gaseous RhFCl2, name: dichlorofluororhodium by CCSD(T)//ωB97X-D3(BJ) (remark: not checked against measurements; a ground state's spin is unsure) → IE_ad 10.46 eV, EA (adiabatic) 3.88 eV, E(neutral) − E(anion) at the anion's equilibrium geometry 4.71 eV
HfSiO4 in I41/amd, vacancy of O, charge -1, spin 1/2, about Cs symmetry by r2SCAN on HSE06 geometries (remark: this charge is never the stable one) → sum of Hf atomic spin populations 0.63 electrons, sum of O atomic spin populations 0.26 electrons, sum of Si atomic spin populations 0.11 electrons
H2O adsorbed on bare Mo(110), coverage 0.89 per nm², intact by vdW-DF2 (remark: the same calculation in r2SCAN+rVV10 missed its lab check; at best metastable, as a reacted form is lower in r2SCAN+rVV10) → adsorbate binding energy Eb (more negative = stronger binding) -0.52 eV
monoclinic zirconium dioxide, F on the O site (FO), charge 0, spin 1/2, on the O site with 3 Zr at a mean 2.09 Å, about C1 symmetry, nucleus: Zr with 7 O at 2.08 to 2.27 Å, 3.25 Å from the atom with the most spin by r2SCAN on HSE06 geometries (remark: not checked against measurements) → e²qQ/h (⁹¹Zr) -15.2 MHz
amorphous Al3O3N, reaction Al-N + H2O → Al-OH + H-N of one molecule with one Al-N bond, at one 1.82 Å bond picked as typical, with the attacked Al bonded to 2 O and 2 N, and the leaving N to 4 Al at angles of 106°, 115° and 127° to the bond by transition-state theory on r2SCAN+rVV10 (remark: not checked against measurements; a learned potential made the glass; other bonds change too; may be several orders of magnitude too high; the search is unsure in glasses with a metal; includes the molecule's move from another atom, where it may react more easily; the attacked bond doesn't fully break; no tunnelling or back reaction) → log10 rate coefficient (s⁻¹, molecule already at the bond, 25 °C) -10.7
the gas-phase reaction [Zn(SMe)2]2 → 2 Zn(SMe)2 by a collision-limit estimate on ωB97M-V//PBE0-D3(BJ) (remark: not checked against measurements) → log10 of the upper limit to the high-pressure-limit rate constant (s⁻¹) at 200 °C 4.8, log10 of the upper limit to the high-pressure-limit rate constant (s⁻¹) at 300 °C 7.3, log10 of the upper limit to the high-pressure-limit rate constant (s⁻¹) at 400 °C 9.1
CH2CHC* ⟶ CHCHC* + H* at the Si-terminated (011) facet of IrSi (lattice constants b < a < c) by optB88-vdW//rev-vdW-DF2 (remark: the same calculation in rev-vdW-DF2 missed its lab check) → reaction barrier measured from the adsorbed reactant 0.94 eV
gas-phase reaction In(iBu)3 → InH(iBu)2 + Me2C=CH2 by ωB97M-V//PBE0-D3(BJ) (remark: not checked against measurements) → ΔH‡_298K for a single step 125.8 kJ mol⁻¹, GTS − G_reactants at 298 K and 1 bar, single step 132 kJ mol⁻¹, GTS − G_reactants at 500 K and 1 bar, single step 134 kJ mol⁻¹, GTS − G_reactants at 700 K and 1 bar, single step 136 kJ mol⁻¹